First-principles data

| Crystal | Case | Method | Remark | one-third of the trace of the ¹H hyperfine tensor [MHz] | Smallest-magnitude principal value of the ¹H hyperfine tensor [MHz] | Intermediate-magnitude principal value of the ¹H hyperfine tensor [MHz] | Largest-magnitude principal value of the ¹H hyperfine tensor [MHz] |
|---|---|---|---|---|---|---|---|
| amorphous GaZnO_x (Ga/Zn = 1/1) | H atom (neighbours Ga at 1.64 Å (which has 3 O), Ga at 1.80 Å (3 O); nearest O at 2.62 and 2.70 Å) at an O vacancy holding one H (charge 0; as H on metal; the missing O was bonded to 2 Ga and 1 Zn; nearest metals Ga at 1.7 Å, Ga at 1.9 Å, Zn at 2.3 Å, Zn at 3.0 Å and Zn at 3.3 Å) | LAK on r²SCAN geometries | not checked against measurements; a learned potential made the glass; it may ionize in a larger cell; this form is never the stable one in HSE06 | 46.4 | 34.5 | 35.6 | 69.0 |